Q: What does rev-vdW-DF2//r²SCAN+rVV10 give for HfCl4 adsorbed on a full inhibitor layer of benzenethiol (bound by PhSH → C6H5* + S* + ½ H2; 1.9 per nm²) on clean (0001) surface of ruthenium (A = 1.57 nm² per cell) (remark: not checked against measurements; the inhibitors move aside, over an unknown barrier)?
A: The adsorption energy for molecular (undissociated) adsorption, negative if favorable is -0.43 eV.

Q: What does r²SCAN+rVV10 give for bis(cyclopentadienyl)dimethylhafnium adsorbed on a full inhibitor layer of trimethoxy(propyl)silane (bound by Si(nPr)(OMe)3 + H* → SiC5H13O2* + CH4O; 2.8 per nm²), less one molecule per cell, on non-crystalline SiO2 with 4.1 surface OH groups per square nanometer (A = 1.45 nm² per cell) (remark: not checked against measurements; one patch of a glass that a learned potential made; the slab has a lower form)?
A: The adsorption energy for molecular (undissociated) adsorption, negative if favorable is -0.77 eV.

Q: What does r²SCAN+rVV10 give for MoCl5 adsorbed on a full inhibitor layer of bis(dimethylamino)dimethylsilane (bound by SiMe2(NMe2)2 + H* → SiC4H12N* + C2H7N; 1.4 per nm²) on Cu2O(100) with 5.6 bridging OH per nm² (a model of copper's native oxide) (1.43 nm² cell) (remark: not checked against measurements)?
A: The adsorption energy for molecular (undissociated) adsorption, negative if favorable is -2.51 eV.

Task: estimate the r²SCAN+rVV10 result for ZrCl4 adsorbed on a full inhibitor layer of aniline (bound by aniline → C6H6N* + ½ H2; 2.0 per nm²) on clean (110) surface of tungsten (A = 1.48 nm² per cell) (remark: not checked against measurements; the reference layer relaxed to a lower form).
Answer: adsorption energy for molecular (undissociated) adsorption, negative if favorable -2.42 eV

Q: What does optB88-vdW//r²SCAN+rVV10 give for RuO4 adsorbed on a full inhibitor layer of trimethoxy(propyl)silane (bound by Si(nPr)(OMe)3 → SiC5H13O2* + CH3O*; 1.7 per nm²) on clean TiN (100) facet (A = 1.78 nm² per cell) (remark: not checked against measurements)?
A: The adsorption energy for molecular (undissociated) adsorption, negative if favorable is -3.39 eV.

Q: What does r²SCAN+rVV10 give for bis(tert-butylimido)bis(dimethylamido)molybdenum adsorbed on a full inhibitor layer of 3-hexyne (bound by hexyne → C6H9* + ½ H2; 3.3 per nm²), less one molecule per cell, on clean (110) surface of molybdenum (A = 1.54 nm² per cell) (remark: not checked against measurements)?
A: The adsorption energy for molecular (undissociated) adsorption, negative if favorable is -0.94 eV.

Q: What does ωB97M-V//r²SCAN+rVV10 give for H2O adsorbed on a full inhibitor layer of (dimethylamino)trimethylsilane (bound by SiMe3(NMe2) + H* → SiC3H9* + C2H7N; 3.0 per nm²) on hydroxylated m-ZrO2(-111), bridging OH coverage 4.5 nm⁻² (A = 1.33 nm² per cell) (remark: r2SCAN+rVV10 missed its lab check on layers' densities and losses)?
A: The adsorption energy for molecular (undissociated) adsorption, negative if favorable is -0.92 eV.

Q: What does HSE06-D3(BJ)//r²SCAN+rVV10 give for MoO2Cl2 adsorbed on a full inhibitor layer of ethanol (bound by EtOH + OH* → C2H5O* + H2O; 3.4 per nm²), less one molecule per cell, on amorphous WO3 with 4.1 OH/nm² (model of the native oxide on W) (A = 1.46 nm² per cell) (remark: not checked against measurements; one patch of a glass that a learned potential made)?
A: The adsorption energy for molecular (undissociated) adsorption, negative if favorable is -0.86 eV.